Calculated properties

Crystal  Symmetry  System  Theory  Remark  Result
intermetallic KAg₃In₂  Cmcm  -  PBEsol  -  resistivity at 300 K 40.7 μΩ cm
zinc tin niobium oxide (ZnSn₃Nb₂O₉)  Cm  -  HSE06, on the structure from r²SCAN, of the electrons alone, at long wavelengths  -  birefringence in HSE06 0.099; refractive index in HSE06 2.273
cesium gold phosphide (Cs₃Au₃P₂)  R-3m  -  TASK  -  computed band gap 2.14 eV
mercury cadmium telluride (Hg₂CdTe₃)  Cc  -  r2SCAN  -  net moment 0.00 μB per atom
PbZnVO4(OH)  Pnma  -  r²SCAN+U  -  net moment 0.00 μB per atom
Ag₂MgGeO₄  I-4  -  r²SCAN+rVV10  with a line 92% as strong at 746 cm⁻¹  strongest infrared line 485 cm⁻¹
titanium niobium aluminum carbide (TiNbAlC)  P-3m1  -  r2SCAN  -  resistivity at 300 K of a square wire 8 nm wide in r2SCAN, with any correction for spin-orbit coupling 26.3 μΩ cm; Drude lifetime of the electrons at 300 K in r2SCAN, with any correction for spin-orbit coupling 23.4 fs; phonon-limited resistivity at 77 K by Ziman's formula in r2SCAN, with any correction for spin-orbit coupling 1.60 μΩ cm; plasma energy in r2SCAN, with any correction for spin-orbit coupling 3.23 eV; rise of the phonon-limited resistivity with temperature at 300 K 0.436 % per K; ratio of the highest to the lowest resistivity by direction in r2SCAN, with any correction for spin-orbit coupling 7.92
strontium magnesium antimonide (SrMg₂Sb₂)  P-3m1  (10-11) facet  r²SCAN+rVV10  -  ionization potential 4.02 eV
intermetallic NaMgAl₃  I-4m2  -  G0W0@r²SCAN  -  lifetime of electrons at 2 eV by G0W0 10.1 fs; inelastic mean free path of electrons at 2 eV by G0W0 7.3 nm; inelastic mean free path of electrons at 5 eV by G0W0 1.59 nm; lifetime of holes at 2 eV by G0W0 3.9 fs; inelastic mean free path of holes at 2 eV by G0W0 2.6 nm
Ga₂SiTe  P-4m2  temperature: 300  Boltzmann equation in r²SCAN  -  mean lattice thermal conductivity at 300 K by the Boltzmann equation in r2SCAN 16.61 W/(m K); lattice thermal conductivity in its worst direction at 300 K by the Boltzmann equation in r2SCAN 12.34 W/(m K); ratio of the best direction's lattice thermal conductivity to the worst's at 300 K by the Boltzmann equation in r2SCAN 1.52; mean width of the phonons, as a share of their frequency, at 300 K by the Boltzmann equation in r2SCAN 0.71 %; share of the lattice thermal conductivity that is tunnelling between modes at 300 K by the Boltzmann equation in r2SCAN 0.21 %
stillwellite-type LaGeBO₅  P3₁  -  Boltzmann equation in the hybrid HSE06  -  share of the lattice thermal conductivity that is tunnelling between modes at 300 K by the Boltzmann equation in HSE06 13.70 %; ratio of the best direction's lattice thermal conductivity to the worst's at 300 K by the Boltzmann equation in HSE06 1.92; lattice thermal conductivity in its worst direction at 300 K by the Boltzmann equation in HSE06 2.52 W/(m K); mean width of the phonons, as a share of their frequency, at 300 K by the Boltzmann equation in HSE06 1.98 %; mean lattice thermal conductivity in HSE06 at 300 K 3.3 W/(m K)
sodium tin sulfide (Na₃Sn₄S₈)  P2/m  -  r²SCAN+rVV10  -  shear modulus 22 GPa; Young's modulus 56 GPa
cesium lithium thulium chloride (Cs₂LiTmCl₆)  Fm-3m  -  r2SCAN  4f moments left out  net moment 0.00 μB per atom
erbium thallium sulfide (Er₃TlS)  Pnma  (001) facet  r2SCAN  -  surface energy 1.15 J/m²
thallium nickel fluoride (Tl₂Ni₃F₈)  C2/m  -  r²SCAN+U  -  energy of formation -2.17 eV per atom
Hf6ON  R-3  -  r2SCAN  -  free path beyond which half of the heat is carried at 300 K by the Boltzmann equation in r2SCAN 41.3 nm; share of the heat-carrying phonons' scattering that is by four-phonon collisions at 300 K by the Boltzmann equation in r2SCAN 7.0 %
barium strontium gold silicide (BaSrAuSi₃)  Fmmm  -  r2SCAN  -  volume 25.0 Å³ per atom
intermetallic W₂Tc₃Al  P4/mmm  -  r2SCAN  -  density 12.91 g/cm³; energy above competing phases -39 meV/atom; cohesive energy 6.66 eV/atom; states at Fermi level 0.37 per eV per atom
intermetallic PaRhAl₅(113)  P4/mmm  -  r2SCAN  -  surface energy 1.71 J/m²
strontium molybdenum oxide (Sr₃MoO₆)  R-3  -  r2SCAN  -  energy of formation -2.85 eV per atom
D019 MoRh₃  P6₃/mmc  -  r²SCAN, for the best-conducting or the mean polarisation  above a zero of ε1 at 0.74 eV that is too damped to count  energy of the lowest plasmon for the best-conducting or the mean polarisation 10.01 eV
MgCd₂Se₂S  Cmc2₁  -  r²SCAN+rVV10  -  net moment 0.00 μB per atom
copper beryllium aluminum telluride (CuBe₂AlTe₄)  I-42m  -  HSE06+D3  -  energy of formation -0.41 eV per atom
ZnGaAsS  R3m  -  r2SCAN  -  lattice thermal conductivity along a at 300 K by the Boltzmann equation in r2SCAN 20.40 W/(m K); lattice thermal conductivity along b at 300 K by the Boltzmann equation in r2SCAN 20.40 W/(m K); lattice thermal conductivity along c at 300 K by the Boltzmann equation in r2SCAN 19.97 W/(m K); free path beyond which half of the heat is carried at 300 K by the Boltzmann equation in r2SCAN 198.8 nm; mean lattice thermal conductivity with one isotope of each element at 300 K by the Boltzmann equation in r2SCAN 20.82 W/(m K); share of the heat-carrying phonons' scattering that is by four-phonon collisions at 300 K by the Boltzmann equation in r2SCAN 9.7 %